GaRuAg (space group Pmmm, orthorhombic); HSE06; Debye temperature from elastic constants: 312.1 K
Al2S2Te (space group I41md); PBEsol; Debye temperature from elastic constants: 279.1 K
AuCuAl2Te4 (space group I-42m); PBEsol; Debye temperature from elastic constants: 206.6 K
InZnPd10 (space group C2/m, monoclinic); PBEsol; Debye temperature from elastic constants: 298.3 K
AlGa2B2Sb5 (space group Cm, monoclinic); PBEsol; Debye temperature from elastic constants: 314.5 K
InTa3 (space group P4/mmm, tetragonal); HISS+SOC; Debye temperature from elastic constants: 312.6 K
PbIn2MgCl6 (space group R3, rhombohedral); HSE06; Debye temperature from elastic constants: 135.3 K
InSc2N (space group R-3m, rhombohedral); PBEsol; Debye temperature from elastic constants: 463.0 K
SnMgLi2Se2Te2 (space group C2, monoclinic); PBEsol; Debye temperature from elastic constants: 177.3 K
SrBaSi (space group Pnma, orthorhombic); r2SCAN; Debye temperature from elastic constants: 208.4 K
Rb2PBr5 (space group I4mm, tetragonal); BLYP+D3(BJ); Debye temperature from elastic constants: 160.8 K
HfMnCoRh (space group F-43m); PBEsol; Debye temperature from elastic constants: 310.2 K